[r²SCAN] wurtzite AlN with Mg on 8.33% of the cation sites and O on 8.33% of the anion sites, 0 GPa, Al44Mg4N44O4 quasirandom supercell, single configuration: static permittivity perpendicular to c (at fixed strain) = 7.67, static permittivity along c (at fixed strain) = 9.28
[HSE] Zn and Nb co-doped wurtzite GaN (33.3% and 16.7% of cation sites, respectively), 0 GPa, Ga24Zn16Nb8N48 quasirandom supercell, single configuration (remark: not checked against measurements): static permittivity perpendicular to c (at fixed strain) = 11.84, static permittivity along c (at fixed strain) = 14.97
[r²SCAN] Mg and Zr co-doped wurtzite AlN (16.7% and 16.7% of cation sites, respectively), (0001) film, in-plane biaxial strain -1%, a single quasi-random Al32Mg8Zr8N48 configuration (remark: not checked against measurements): static permittivity perpendicular to c (at fixed strain) = 9.38, static permittivity along c (at fixed strain) = 12.27
[GGA-PBEsol] wurtzite AlN with 8.33% Sc on the cation sublattice, (0001) film, in-plane biaxial strain -2%, a single quasi-random Al44Sc4N48 configuration (remark: not checked against measurements): static permittivity perpendicular to c (at fixed strain) = 8.45, static permittivity along c (at fixed strain) = 10.08
[GGA-PBEsol] wurtzite ZnO with Na on 4.17% of the cation sites and compensating vacancies on 2.08% of the O sites, stress-free, one quasi-random Zn46Na2O47 cell (remark: not checked against measurements): static permittivity perpendicular to c (at fixed strain) = 9.82, static permittivity along c (at fixed strain) = 10.77
[GGA-PBEsol] Ca-doped wurtzite AlN with 12.5% cation substitution and compensating N vacancies on 4.17% of N sites, 0 GPa, Al42Ca6N46 quasirandom supercell, single configuration: static permittivity perpendicular to c (at fixed strain) = 9.99, static permittivity along c (at fixed strain) = 12.15
[HSE] wurtzite AlN with Y on 25% of the cation sites, stress-free, one quasi-random Al36Y12N48 cell: static permittivity perpendicular to c (at fixed strain) = 9.64, static permittivity along c (at fixed strain) = 12.49
[LDA] wurtzite ZnO with 33.3% Sr on the cation sublattice, 0 GPa, Zn32Sr16O48 quasirandom supercell, single configuration (remark: not checked against measurements; linear only in small fields): static permittivity perpendicular to c (at fixed strain) = 10.56, static permittivity along c (at fixed strain) = 12.81
[HSE] Li and Ti co-doped wurtzite GaN (12.5% and 25% of cation sites, respectively), 0 GPa, Ga30Ti12Li6N48 quasirandom supercell, single configuration (remark: not checked against measurements): static permittivity perpendicular to c (at fixed strain) = 11.12, static permittivity along c (at fixed strain) = 16.33
[LDA] wurtzite GaN with 8.33% Sc on the cation sublattice, (0001) film, in-plane biaxial strain +1%, a single quasi-random Ga44Sc4N48 configuration (remark: not checked against measurements): static permittivity perpendicular to c (at fixed strain) = 10.31, static permittivity along c (at fixed strain) = 11.55
[r2SCAN+rVV10] layer-ordered wurtzite AlN with Sc on 16.7% of cation sites, all in every second (0001) cation layer, variable-cell relaxation to zero stress, Al40Sc8N48 supercell: static permittivity perpendicular to c (at fixed strain) = 8.68, static permittivity along c (at fixed strain) = 10.48
[HSE] Ga and La co-doped wurtzite AlN (16.7% and 16.7% of cation sites, respectively), 0 GPa, Al32Ga8La8N48 quasirandom supercell, single configuration: static permittivity perpendicular to c (at fixed strain) = 11.46, static permittivity along c (at fixed strain) = 13.23
[LDA] Zn and Ti co-doped wurtzite GaN (16.7% and 16.7% of cation sites, respectively), (0001) film, in-plane biaxial strain 0%, a single quasi-random Ga32Zn8Ti8N48 configuration (remark: not checked against measurements): static permittivity perpendicular to c (at fixed strain) = 11.75, static permittivity along c (at fixed strain) = 13.66
[r²SCAN] wurtzite AlN with 33.3% Sc on the cation sublattice, (0001) film, in-plane biaxial strain +3%, a single quasi-random Al32Sc16N48 configuration (remark: not checked against measurements): static permittivity perpendicular to c (at fixed strain) = 9.96, static permittivity along c (at fixed strain) = 16.09
[r2SCAN+rVV10] wurtzite AlN with 16.7% Gd on the cation sublattice, (0001) film, in-plane biaxial strain -3%, a single quasi-random Al40Gd8N48 configuration (remark: not checked against measurements): static permittivity perpendicular to c (at fixed strain) = 9.20, static permittivity along c (at fixed strain) = 10.78
[LDA] wz-Zn0.67Mg0.33O with Al and compensating vacancies on 4.17% and 2.08% of the cation lattice sites, respectively, 0 GPa, Zn29Mg16Al2O48 quasirandom supercell, single configuration (remark: not checked against measurements): static permittivity perpendicular to c (at fixed strain) = 7.52, static permittivity along c (at fixed strain) = 8.71
[r²SCAN] wz-ZnO with Si and compensating vacancies on 4.17% and 4.17% of the cation lattice sites, respectively, 0 GPa, Zn44Si2O48 quasirandom supercell, single configuration (remark: not checked against measurements): static permittivity perpendicular to c (at fixed strain) = 8.89, static permittivity along c (at fixed strain) = 10.02
[r²SCAN] wurtzite ZnO with Al on 12.5% of the cation sites and compensating vacancies on 6.25% of the cation sites, stress-free, one quasi-random Zn39Al6O48 cell (remark: not checked against measurements): static permittivity perpendicular to c (at fixed strain) = 8.35, static permittivity along c (at fixed strain) = 9.83
[HSE] wurtzite Al0.75Sc0.25N with Mg on 2.08% of the cation sites and O on 2.08% of the anion sites, 0 GPa, Al35Sc12MgN47O quasirandom supercell, single configuration: static permittivity perpendicular to c (at fixed strain) = 8.89, static permittivity along c (at fixed strain) = 11.91
[r²SCAN] wurtzite GaN with compensating vacancies on 4.17% of the cation sites and compensating vacancies on 4.17% of the N sites, stress-free, Ga46N46 cell: static permittivity perpendicular to c (at fixed strain) = 9.68, static permittivity along c (at fixed strain) = 11.85
[LDA] wurtzite AlN with Lu on 4.17% of the cation sites, stress-free, one quasi-random Al46Lu2N48 cell: static permittivity perpendicular to c (at fixed strain) = 8.29, static permittivity along c (at fixed strain) = 9.87
[HSE] wurtzite AlN with Sr on 4.17% of the cation sites and Sn on 4.17% of the cation sites, stress-free, one quasi-random Al44Sr2Sn2N48 cell: static permittivity perpendicular to c (at fixed strain) = 8.22, static permittivity along c (at fixed strain) = 10.41
[LDA] Ca and Ta co-doped wurtzite GaN (25% and 12.5% of cation sites, respectively), 0 GPa, Ga30Ca12Ta6N48 quasirandom supercell, single configuration (remark: not checked against measurements): static permittivity perpendicular to c (at fixed strain) = 12.51, static permittivity along c (at fixed strain) = 14.34
[r²SCAN] Li and Ta co-doped wurtzite AlN (16.7% and 16.7% of cation sites, respectively), 0 GPa, Al32Li8Ta8N48 quasirandom supercell, single configuration: static permittivity perpendicular to c (at fixed strain) = 10.31, static permittivity along c (at fixed strain) = 22.15